HgAg2I4 (space group I-42m) / PBEsol (remark: without LO-TO splitting) / highest zone-center phonon frequency 130 cm-1
GaLaSe$_{2}$ (space group P2$_{1}$), at 2 GPa / HSE06 (remark: without LO-TO splitting) / highest zone-center phonon frequency 236 cm-1
LiIn2SbS2 (space group I-4m2) / PET-OMat-S (machine-learned potential) (remark: without LO-TO splitting) / highest zone-center phonon frequency 334 cm-1
Nb$_{3}$CN$_{2}$ (space group P-62m) / PBEsol (remark: without LO-TO splitting) / highest zone-center phonon frequency 626 cm-1
AlHf$_{2}$C (space group R-3m) / HSE06 (remark: without LO-TO splitting) / highest zone-center phonon frequency 614 cm-1
dititanium nitride (space group P-3m1) / LDA (remark: without LO-TO splitting) / highest zone-center phonon frequency 609 cm-1
BiMgIn (space group F-43m), at 3 GPa / PBEsol (remark: without LO-TO splitting) / highest zone-center phonon frequency 160 cm-1
Rh$_{2}$LaSi$_{2}$N (space group I4/mmm) / HISS (remark: without LO-TO splitting) / highest zone-center phonon frequency 1006 cm-1
Ag2CdSiS4 (space group Pmn21) / r2SCAN+D4 (remark: without LO-TO splitting) / highest zone-center phonon frequency 526 cm-1
orthorhombic tungsten phosphide, under biaxial strain of -1% in the (010) plane / PBEsol (remark: without LO-TO splitting) / highest zone-center phonon frequency 438 cm-1
CuRuNbTa (space group P2/m) / MACE-MPA-0 (machine-learned potential) (remark: without LO-TO splitting) / highest zone-center phonon frequency 191 cm-1
germanium(IV) fluoride (space group I-43m), at 3 GPa / vdW-DF3-opt1 (remark: without LO-TO splitting) / highest zone-center phonon frequency 731 cm-1